crystal, symmetry, theory, modulus of rigidity [GPa], Young's modulus (Y) [GPa]
Sc6In2N, Fm-3m, r²SCAN, 43, 110
PbTi3O7, P21/m, r²SCAN, 73, 189
YBe2C4, Cmcm, GGA-PBEsol, 32, 88
In3ZrSn3O12, R3, r²SCAN, 54, 147